A surface Zn atom (bonded to 3 O, and to S of the adsorbate; 1.3 Å below the adsorbate-free surface's top heavy atom) beside intact adsorbed EtSH on hydroxylated wurtzite ZnO(0001) with a bridging OH density of 5.6 × 10¹⁴ cm⁻² (0.92 nm⁻² coverage) was studied in r2SCAN ΔSCF on r2SCAN+rVV10 geometries (remark: its lab check passed, but had no case like this; the slab has an unscreened polarization field; the slab's own field lowers the top's lines by roughly 0.2 eV against the substrate's; its calibration, in a metal, may not carry over; at best metastable, as a reacted form is lower; a bond of the surface opens), where its core-level Zn 2p3/2 binding energy (from the vacuum level of the adsorbate-free surface, calibrated to one measured line) equals 1024.49 eV.